HSE06 on r²SCAN geometries run on non-crystalline Ga-Zn oxide of metal composition Ga:Zn = 5:1, O atom (bonded to 2 Ga and 1 Zn; 3.72 Å from the defect) at an O vacancy holding two H (charge +2; as one H on metal and a hydroxyl; the missing O was bonded to 3 Ga; nearest metals Ga at 1.8 Å, Ga at 2.0 Å, Ga at 2.2 Å, Ga at 3.1 Å and Zn at 3.6 Å) (remark: such values missed their lab check; a learned potential made the glass) finished: ¹⁷O NMR quadrupolar coupling parameter C_Q = 5.80 MHz
r²SCAN run on In2O3 with an amorphous structure, O atom (bonded to 4 In; 2.44 Å from the defect) at interstitial H (charge -1; as a hydroxyl; nearest metals In at 2.6 Å, In at 2.7 Å, In at 2.7 Å, In at 2.9 Å and In at 2.9 Å) (remark: such values missed their lab check; a learned potential made the glass; metals trap two of the electrons, and in HSE06 such forms are almost never as stable as charge +1; includes a lasting rearrangement of the glass) finished: ¹⁷O NMR quadrupolar coupling parameter C_Q = 4.52 MHz, quadrupole asymmetry parameter η = 0.32
LAK on r²SCAN geometries run on amorphous In-Zn oxide (In:Zn = 1:1), O atom (bonded to 2 In and 2 Zn; to 2 In and 3 Zn without the defect; 3.85 Å from the defect) at interstitial H (charge -1; as H on metal; nearest metals In at 1.8 Å, Zn at 2.6 Å, In at 3.1 Å, Zn at 3.1 Å and Zn at 3.1 Å) (remark: such values missed their lab check; a learned potential made the glass; usually not the lowest form at this charge) finished: ¹⁷O NMR quadrupolar coupling parameter C_Q = 1.59 MHz
HSE06 on r²SCAN geometries run on non-crystalline In-Zn oxide of metal composition In:Zn = 1:5, O atom (bonded to 2 In and 2 Zn at 1.94 to 2.19 Å), defect-free quenched configuration #3 (remark: such values missed their lab check; a learned potential made the glass) finished: ¹⁷O NMR quadrupolar coupling parameter C_Q = 2.21 MHz
r²SCAN run on amorphous In-Ga-Zn-O (In:Ga:Zn = 1:1:2), O atom (bonded to 2 In and 2 Zn at 1.96 to 2.54 Å), defect-free quenched configuration #7 (remark: such values missed their lab check; a learned potential made the glass) finished: ¹⁷O NMR quadrupolar coupling parameter C_Q = 1.98 MHz, quadrupole asymmetry parameter η = 0.45
LAK on r²SCAN geometries run on non-crystalline Ga-Zn oxide of metal composition Ga:Zn = 1:5, O atom (bonded to 1 Ga and 3 Zn; 3.66 Å from the defect) at interstitial H (charge -1; as a hydroxyl; nearest metals Zn at 2.5 Å, Zn at 2.6 Å, Zn at 2.7 Å, Zn at 2.8 Å and Zn at 2.9 Å) (remark: such values missed their lab check; a learned potential made the glass; metals trap two of the electrons, and in HSE06 such forms are almost never as stable as charge +1; includes a lasting rearrangement of the glass; the sign means little, as η is near 1) finished: ¹⁷O NMR quadrupolar coupling parameter C_Q = 3.13 MHz
LAK on r²SCAN geometries run on amorphous In-Ga-Zn-O (In:Ga:Zn = 2:3:1), O atom (bonded to 2 Ga and 1 Zn; 3.37 Å from the defect) at interstitial H (charge -1; as a hydroxyl; nearest metals Ga at 2.3 Å, Zn at 2.5 Å, Zn at 2.8 Å, Ga at 2.9 Å and In at 2.9 Å) (remark: such values missed their lab check; a learned potential made the glass; it may ionize in a larger cell; metals trap two of the electrons, and in HSE06 such forms are almost never as stable as charge +1) finished: ¹⁷O NMR quadrupolar coupling parameter C_Q = 5.61 MHz
HSE06 on r²SCAN geometries run on amorphous In-Ga-Zn-O (In:Ga:Zn = 1:3:6), O atom (bonded to 1 In and 3 Zn; 3.27 Å from the defect) at an O vacancy with one H 4.0 Å away (charge -1; as H on metal; the missing O was bonded to 2 Ga and 2 Zn; the metals nearest to the vacant site are Ga at 1.3 Å, Zn at 1.8 Å, Zn at 2.0 Å, Zn at 3.1 Å and Ga at 3.6 Å) (remark: such values missed their lab check; a learned potential made the glass; metals trap two of the electrons, and in HSE06 such forms are almost never as stable as charge +1; includes a lasting rearrangement of the glass) finished: ¹⁷O NMR quadrupolar coupling parameter C_Q = -2.16 MHz